Formula  Case  Functional  Remark  Result
bare (0001) surface of α-quartz SiO2, capped by siloxane (Si–O–Si) bridges  etch step (*O)3SiF + HF(g) + H2O(g) → (*O)2SiF2 + *OH + H2O(g) (HF breaking the Si-O back bond, with H2O as the proton's relay; once the site has reacted with 1 HF), 1.44 nm² surface cell  HSE06-D3(BJ)//r2SCAN+rVV10 with a ωB97M-V cluster correction  not checked against measurements  E_coads (both molecules before reaction, negative when bound) -0.77 eV; relative energy of the separated products (separated reactants = 0) 0.21 eV; relative energy of the adsorbed product state (separated reactants = 0) -0.26 eV
amorphous Si3N4 with 4.3 NH2 and 4.3 NH per nm²  etch step (*N)3Si(NH2) + HF(g) + HF(g) → (*N)3SiF + HF(g) + NH3(g) (HF replacing NH2, with a second HF as the proton's relay), at the Si that starts bonded to N at 1.72, N at 1.75, N at 1.77 and N at 1.77 Å, whose 1.72 Å bond breaks, 1.16 nm² cell  HSE06-D3(BJ)//r2SCAN+rVV10  not checked against measurements; a proton is already shared or passed in the adsorbed state; one patch of a glass that a learned potential made; one site of one small amorphous model; the surface is metastable, as it has a lower form  E_coads (both molecules before reaction, negative when bound) -1.78 eV
Si0.5Ge0.5(100) with coadsorbed OH (on every dimer Si) and H (on every dimer Ge) in an alternating-side pattern along the row  etch step (*GeH)(*Si)2Si(OH) + H2O(g) + H2O(g) → (*Si)2Si(OH)2 + *GeH2 + H2O(g) (H2O breaking the Si-Ge dimer bond, with a second H2O as the proton's relay), attack on the 2.47 Å bond of Si, initial distances to O, Si, Si and Ge of 1.66, 2.35, 2.36 and 2.47 Å respectively, 1.22 nm² slab cell  RPBE//r2SCAN+rVV10  not checked against measurements; one random arrangement of the alloy  E_coads (both molecules before reaction, negative when bound) -0.56 eV; relative energy of the separated products (separated reactants = 0) -0.36 eV; relative energy of the adsorbed product state (separated reactants = 0) -0.39 eV; desorption energy of the gas-phase product 0.03 eV
H-covered Ge(110) with one adatom bound to each topmost Ge  etch step (*Ge)(*GeH)2Ge(OH) + H2O(g) + NH3(g) → (*GeH)2Ge(OH)2 + *GeH + NH3(g) (H2O breaking the Ge-Ge back bond, with NH3 as the proton's relay), 1.36 nm² surface cell  HSE06-D3(BJ)//r2SCAN+rVV10  not checked against measurements  E_coads (both molecules before reaction, negative when bound) -0.85 eV; relative energy of the separated products (separated reactants = 0) 0.46 eV; relative energy of the adsorbed product state (separated reactants = 0) 0.28 eV; desorption energy of the gas-phase product 0.19 eV